First-principles data

Calculations on free carriers (electrons) in monoclinic yttrium oxytungstate (Y$_2$WO$_6$) (P2/c) with r2SCAN with spin–orbit coupling (remark: The electrons are so heavy that they may hop rather than move in bands, which the calculation assumes) yield a highest power factor over relaxation time (600 K) of 9.8 ×10¹⁰ W/(m K² s) and a highest power factor over relaxation time (900 K) of 8.8 ×10¹⁰ W/(m K² s). With r2SCAN with spin–orbit coupling, we obtain for mobile holes (h⁺) in tetragonal Ca$_3$SnTe$_4$ (P4/mmm) (remark: The undoped crystal's own electrons and holes change the coefficient by 10 μV/K or more up to 10¹⁸ per cm³ at 900 K, and the second set's often at heavier doping and lower temperature too. Those values hang on the gap, and on giving electrons and holes the same relaxation time. r2SCAN usually makes a gap too narrow. HSE06 gives these bands a gap of 0.86 eV) a highest power factor over relaxation time (with a coefficient of at least 100 microvolt per K, 600 K) of 16 ×10¹⁰ W/(m K² s). Calculations on mobile holes (h⁺) in monoclinic Nd$_2$O$_2$(O$_2$) (C2/m) with hybrid DFT (HSE06) yield a highest power factor over relaxation time (300 K) of 17 ×10¹⁰ W/(m K² s), a highest power factor over relaxation time (600 K) of 41 ×10¹⁰ W/(m K² s) and a highest power factor over relaxation time (900 K) of 50 ×10¹⁰ W/(m K² s). With HSE06 with spin–orbit coupling, we obtain for free carriers (electrons) in rhombohedral Bi$_6$GeTe$_{10}$ (R-3m) a highest power factor over relaxation time (300 K) of 2.8 ×10¹⁰ W/(m K² s) and a highest power factor over relaxation time (600 K) of 7.7 ×10¹⁰ W/(m K² s).